amorphous AlNdO3 on GaN
functional: r²SCAN
remark: a learned potential made the glass
mass density of the insulator: 5.131 g/cm3
high-frequency dielectric constant of the insulator: 3.406

GaN with a Lu2Ti2O7 overlayer
functional: r²SCAN
remark: a learned potential made the glass
mass density of the insulator: 6.526 g/cm3
high-frequency dielectric constant of the insulator: 4.259

GaN with a Ti0.1Ge0.9O2 overlayer
functional: r²SCAN
remark: a learned potential made the glass
mass density of the insulator: 3.523 g/cm3
high-frequency dielectric constant of the insulator: 2.685

SiGe with an Al0.6Si0.4O1.7 overlayer
functional: r²SCAN
remark: a learned potential made the glass; this method failed its lab check
mass density of the insulator: 2.423 g/cm3
high-frequency dielectric constant of the insulator: 2.313

GaN with a ZrO2 overlayer
functional: r²SCAN
remark: a learned potential made the glass
mass density of the insulator: 5.262 g/cm3
high-frequency dielectric constant of the insulator: 4.525

Si with a Sc0.6Si0.4O1.03N0.44 overlayer
functional: r²SCAN
remark: a learned potential made the glass; this method failed its lab check
mass density of the insulator: 3.230 g/cm3
high-frequency dielectric constant of the insulator: 3.908

Si with a Ta0.8Sc0.2O1.67N0.42 overlayer
functional: r²SCAN
remark: a learned potential made the glass; this method failed its lab check
mass density of the insulator: 7.063 g/cm3
high-frequency dielectric constant of the insulator: 4.801

Si with a Mg0.7Hf0.3O0.95N0.24 overlayer
functional: r²SCAN
remark: a learned potential made the glass; this method failed its lab check
mass density of the insulator: 5.596 g/cm3
high-frequency dielectric constant of the insulator: 3.796

4H-SiC with a Ho0.7Ge0.3O1.65 overlayer
functional: r²SCAN
remark: a learned potential made the glass
mass density of the insulator: 7.269 g/cm3
high-frequency dielectric constant of the insulator: 3.515

SiGe3 with a Be0.6P0.4O1.6 overlayer
functional: r²SCAN
remark: a learned potential made the glass; this method failed its lab check
mass density of the insulator: 2.199 g/cm3
high-frequency dielectric constant of the insulator: 2.222

GaAs with a La0.7B0.3O1.5 overlayer
functional: r²SCAN
remark: a learned potential made the glass; this method failed its lab check
mass density of the insulator: 5.440 g/cm3
high-frequency dielectric constant of the insulator: 3.713

1L MoSe2 with an Y0.7Hf0.3O1.65 overlayer
functional: r²SCAN
remark: a learned potential made the glass; this method failed its lab check
mass density of the insulator: 6.250 g/cm3
high-frequency dielectric constant of the insulator: 3.894

4H-SiC with a Be2P2O7 overlayer
functional: r²SCAN
remark: a learned potential made the glass
mass density of the insulator: 2.151 g/cm3
high-frequency dielectric constant of the insulator: 2.143

amorphous Ba0.6Y0.4O1.2 on SiGe3
functional: r²SCAN
remark: a learned potential made the glass; this method failed its lab check
mass density of the insulator: 4.873 g/cm3
high-frequency dielectric constant of the insulator: 3.499

4H-SiC with a Hf0.8Dy0.2O1.9 overlayer
functional: r²SCAN
remark: a learned potential made the glass
mass density of the insulator: 8.800 g/cm3
high-frequency dielectric constant of the insulator: 3.979

amorphous Zr0.7Al0.3O1.59N0.18 on GaN
functional: r²SCAN
remark: a learned potential made the glass
mass density of the insulator: 4.695 g/cm3
high-frequency dielectric constant of the insulator: 4.314

amorphous B0.9Si0.1O0.34N0.8 on 4H-SiC
functional: r²SCAN
remark: a learned potential made the glass
mass density of the insulator: 1.848 g/cm3
high-frequency dielectric constant of the insulator: 2.858

GaN with a Si0.9Sr0.1O1.9 overlayer
functional: r²SCAN
remark: a learned potential made the glass
mass density of the insulator: 2.480 g/cm3
high-frequency dielectric constant of the insulator: 2.225

amorphous P0.8Hf0.2O2.4 on InSb
functional: r²SCAN
remark: a learned potential made the glass; this method failed its lab check
mass density of the insulator: 2.770 g/cm3
high-frequency dielectric constant of the insulator: 2.168

4H-SiC with an Er2Ti2O7 overlayer
functional: r²SCAN
remark: a learned potential made the glass
mass density of the insulator: 6.251 g/cm3
high-frequency dielectric constant of the insulator: 4.247

GaN with a Hf0.7Ca0.3O1.7 overlayer
functional: r²SCAN
remark: a learned potential made the glass
mass density of the insulator: 7.228 g/cm3
high-frequency dielectric constant of the insulator: 3.720

GaP with a Hf0.9Ga0.1O1.42N0.35 overlayer
functional: r²SCAN
remark: a learned potential made the glass; this method failed its lab check
mass density of the insulator: 9.037 g/cm3
high-frequency dielectric constant of the insulator: 4.696

amorphous Ga0.5Ta0.5O1.45N0.36 on GaN
functional: r²SCAN
remark: a learned potential made the glass
mass density of the insulator: 6.294 g/cm3
high-frequency dielectric constant of the insulator: 4.034

GaN with a Ta0.8Si0.2O2.4 overlayer
functional: r²SCAN
remark: a learned potential made the glass
mass density of the insulator: 5.879 g/cm3
high-frequency dielectric constant of the insulator: 3.492

GaN with a SiN0.8O0.8 overlayer
functional: r²SCAN
remark: a learned potential made the glass
mass density of the insulator: 2.489 g/cm3
high-frequency dielectric constant of the insulator: 2.884

InSb with a LaN0.39O0.91 overlayer
functional: r²SCAN
remark: a learned potential made the glass; this method failed its lab check
mass density of the insulator: 5.761 g/cm3
high-frequency dielectric constant of the insulator: 4.998

4H-SiC with a Sc2Ti2O7 overlayer
functional: r²SCAN
remark: a learned potential made the glass
mass density of the insulator: 3.441 g/cm3
high-frequency dielectric constant of the insulator: 4.305

4H-SiC with a SmTaO4 overlayer
functional: r²SCAN
remark: a learned potential made the glass
mass density of the insulator: 7.445 g/cm3
high-frequency dielectric constant of the insulator: 3.973

GaN with a Lu0.7Y0.3O1.29N0.14 overlayer
functional: r²SCAN
remark: a learned potential made the glass
mass density of the insulator: 7.795 g/cm3
high-frequency dielectric constant of the insulator: 3.911

InAs with a SiN0.36O1.45 overlayer
functional: r²SCAN
remark: a learned potential made the glass; this method failed its lab check
mass density of the insulator: 2.407 g/cm3
high-frequency dielectric constant of the insulator: 2.474

GaN with a Hf0.7Nb0.3O1.84N0.2 overlayer
functional: r²SCAN
remark: a learned potential made the glass
mass density of the insulator: 7.185 g/cm3
high-frequency dielectric constant of the insulator: 4.463

amorphous Si0.9Al0.1O0.78N0.78 on 4H-SiC
functional: r²SCAN
remark: a learned potential made the glass
mass density of the insulator: 2.574 g/cm3
high-frequency dielectric constant of the insulator: 2.956